Computed values

Formula; System; Method; Remark; Result
TaN(001)/a-Al2O3/TaN(001) MIM structure with 4.8 added oxygen atoms per nm²; mean line of the regular Ta atoms inside the electrode in a stack; PBEsol ΔSCF on r2SCAN geometries; "one small model of the interface; the stack has a lower, rebuilt form"; shift in Ta 4f core-electron binding energy (CEBE) on going from TaF5 gas (vacuum-level zero) to the solid (Fermi-level zero) -11.28 eV
TaN(001)/a-HfO2/TaN(001) MIM structure with 4.8 added oxygen atoms per nm²; "Ta atom (bonded to 2 O at 2.01 to 2.05 Å and 5 N at 2.22 to 2.26 Å; in the electrode's outer plane) in a stack"; PBEsol ΔSCF on r2SCAN geometries; "atoms' shifts narrowly missed their lab check; one small model of the interface; the stack has a lower, rebuilt form"; "shift in Ta 4f core-electron binding energy (CEBE) on going from TaF5 gas (vacuum-level zero) to the solid (Fermi-level zero) -10.32 eV; shift in Ta 4f binding energy from its average over the electrode's interior tantalum atoms 1.07 eV; ΔE_B(Ta 4f, initial state) relative to the electrode interior mean 1.11 eV; final-state relaxation contribution to the Ta 4f binding-energy shift with respect to the average line inside the electrode -0.04 eV"
TaN(001)/a-SiO2/TaN(001) MIM structure with 4.0 added oxygen atoms per nm²; "Ta atom (bonded to 5 N at 2.15 to 2.29 Å and 2 Ta at 2.73 Å; in the electrode's outer plane) in a stack"; LAK ΔSCF on r2SCAN geometries; "atoms' shifts narrowly missed their lab check; one small model of the interface"; "shift in Ta 4f core-electron binding energy (CEBE) on going from TaF5 gas (vacuum-level zero) to the solid (Fermi-level zero) -11.95 eV; shift in Ta 4f binding energy from its average over the electrode's interior tantalum atoms -0.22 eV"